crystal  space group  system  theory  remark  result
AlTi<sub>2</sub>N  P6<sub>3</sub>/mmc  Os dopant on a Ti site  PBEsol on r2SCAN geometries  not checked against measurements  dissolution energy of Os with elemental bulk Os and Ti as reference states 2.78 eV
wurtzite zinc oxide  P6<sub>3</sub>mc  Ag dopant on a Zn site paired with a Zn vacancy, q = -2, S = 1/2, approximate Cs symmetry  HSE06 hybrid DFT  -  total spin population on the Ag atoms 0.45 electrons; total spin population on the O atoms 0.53 electrons; total spin population on the Zn atoms 0.02 electrons
amorphous Ga2O3  -  O atom (of a hydroxyl; neighbours Ga at 1.83 Å (which has 4 O), Ga at 1.94 Å (4 O); H at 1.006 Å; 1.01 Å from the defect) at interstitial H (charge +1; as a hydroxyl; nearest metals Ga at 2.3 Å, Ga at 2.4 Å, Ga at 2.4 Å, Ga at 2.5 Å and Ga at 2.9 Å)  HSE06 on r2SCAN geometries  such values missed their lab check; a learned potential made the glass  C_Q(¹⁷O) 6.60 MHz; quadrupole asymmetry parameter η 0.18
clean (2×2)-reconstructed InP(111)A surface  -  reaction SiH4(g) → SiH3* + H* (dissociative adsorption; SiH3 goes to the P atom and H to the In atom) at two bonded surface atoms (bare In and bare P), lateral cell area of 1.80 nm²  r2SCAN+rVV10  this method missed its lab check on barriers  activation energy with respect to the adsorbed reactant 1.01 eV; apparent barrier referenced to separated reactants 0.76 eV; reverse activation energy 0.86 eV; overall barrier height, largest energy difference between any state and a later, higher one 1.01 eV
clean (110) surface of tungsten  -  C atom (bonded to 3 H and N; one of 8 alike) of intact adsorbed Zr(NMe2)4, coverage = 0.88/nm2  r2SCAN ΔSCF on r2SCAN+rVV10 geometries  its lab check passed, but had no case like this; at best metastable, as a reacted form is lower  C 1s binding energy (referenced to the Fermi level, calibrated to one measured line) 285.55 eV
antimony telluride (Sb<sub>2</sub>Te<sub>3</sub>)  -  primary Sb recoil, tetradymite structure, PKA bonded to 6 Te, 140-atom supercell at 0 K, r2SCAN+rVV10 lattice, recoil about 3° off a bond axis, pointing toward that neighbour, 3° from the nearest bond direction, 54° from the c axis, impact parameter 0.1 Å with the Te atom 3.0 Å ahead, single trajectory at 14.3 eV recoil energy  PBEsol on r2SCAN geometries  not checked against measurements  total formation energy of the relaxed residual defects 2.81 eV
H-terminated Si(110) (one H per surface Si atom)  -  etch step (*Si)(*SiH)2Si• + Cl2(g) → (*Si)(*SiH)2SiCl + Cl(g) (the dangling bond taking Cl from Cl2), 1.25 nm² slab model  RPBE//r2SCAN+rVV10  not checked against measurements; other bonds change too; without the halogen atom's spin-orbit coupling  reaction energy from separated reactants to separated products -1.20 eV; energy change on forming the adsorbed products from the separated reactants -2.67 eV
subsurface boron occupying an interstitial position in Si-terminated tetragonal WSi<sub>2</sub>(112)  -  B: 1.2 at./nm², strongest-binding site ≤ 2.15 Å deep  BEEF-vdW on rescaled rev-vdW-DF2 geometries  the same calculation in rev-vdW-DF2 missed its lab check on pure metals; reference state: metastable, as a structure with a displaced host atom lies lower  ΔE relative to on-surface B -0.63 eV
HZO (HfZrO<sub>4</sub>)  Pc  S dopant on an O site, polar orthorhombic phase, Hf and Zr in alternate (001) planes, charge +1, spin 1/2, on the O site with 2 Hf and 1 Zr at a mean 2.11 Å, about C1 symmetry, nucleus: O with 2 Hf at 2.15 to 2.25 Å and 2 Zr at 2.18 to 2.23 Å, 2.88 Å from the atom with the most spin  HSE06 hybrid DFT  this charge is never the stable one  ¹⁷O Fermi contact term -6.94 MHz; axial component of the ¹⁷O hyperfine tensor, (A∥ − A<sub>iso</sub>)/2 -3.44 MHz; ¹⁷O quadrupole coupling constant -1.62 MHz; η 0.36; local spin population from Voronoi analysis 0.020 electrons; s contribution to the site's PAW-sphere spin magnetisation 0.001 electrons
clean (110) surface of molybdenum  -  band of the C-H stretch of CH2 bonded to two Mo and N (the higher in wavenumber of 2 such; one mode per cell) at the reacting site after the step NMe2* → MeN=CH2* + H* (earlier: NMe2 is adsorbed alone), A<sub>cell</sub> = 1.1 nm²  rev-vdW-DF2  the product may have lower forms  mean length of the bonds involved in the stretch 1.109 Å
S-doped AlSb (F-43m, 6.25% of Sb sites substituted, 1.1×10²¹ cm⁻³)  -  without spin-orbit coupling, r2SCAN+rVV10 cell size and shape kept as before doping, periodically spaced neutral dopants  TASK on r2SCAN geometries  not checked against measurements; dopant states pin the Fermi level, so the carrier count is an estimate  undoped-host L-valley offset E<sub>L</sub> − E<sub>c</sub> 0.373 eV; Δ(E<sub>L</sub> − E<sub>c</sub>) of the L conduction valley on doping -0.080 eV; energy of the Γ valley above the CBM (undoped) 0.956 eV
near-interface C_O plus H in an a-HfO<sub>2</sub>/a-InGaZnO<sub>4</sub> stack  -  at a depth of 1.0 Å in amorphous InGaZnO<sub>4</sub> from interface 2  TASK  one site in one model; shallow levels aren't counted; the passivant doesn't stay bonded at the defect; includes a wider rearrangement of the stack  thermodynamically stable charge state with E<sub>F</sub> at the valence band maximum of amorphous InGaZnO<sub>4</sub> 7 e; defect charge state with the Fermi level at the conduction band edge of amorphous InGaZnO<sub>4</sub> -1 e